Calculated properties

According to HSE, a (10-2) slab of hafnium selenite in #14 (terminated by half a plane of HfSe<sub>2</sub> over O, from the bulk band edges) has an ionization potential of 7.8 eV.

According to r²SCAN+rVV10, a (012) slab of BaSbSe<sub>2</sub>F in #2 (terminated by SbSe (out of SbSe<sub>2</sub>) over Se (out of SbSe<sub>2</sub>) and Ba, from the bulk band edges) has an ionization potential of 5.2 eV.

At the r²SCAN+U level, a (001) slab of CoNbO<sub>4</sub> in #12 (terminated by 2 O over Co, from the bulk band edges) shows an ionization potential of 7.3 eV.

At the r²SCAN level, the (001) surface of Ba3Te4O11 in P-1 (ending in O (out of BaO3) over Te, BaO2 (out of BaO3) and O, from the bulk band edges) shows an ionization potential of 5.2 eV.

At the HSE level, a (11-20) slab of SrGe<sub>7</sub>P<sub>12</sub> in #148 (terminated by half a plane of SrGe over P, from the bulk band edges) shows an ionization potential of 5.0 eV.

At the HSE level, the (102) surface of ZnSiN2 in I-42d (ending in N over Zn2Si2N2, from the bulk band edges) shows an ionization potential of 7.2 eV.

According to r²SCAN, a (001) slab of NaLa<sub>2</sub>IrO<sub>6</sub> in #14 (terminated by 1.5 O (out of 2 O) over NaIr, from the bulk band edges) has an ionization potential of 4.6 eV.

According to HSE, a (10-10) slab of La<sub>3</sub>MgAlS<sub>7</sub> in #173 (terminated by S over S and La, from the bulk band edges) has an ionization potential of 6.5 eV.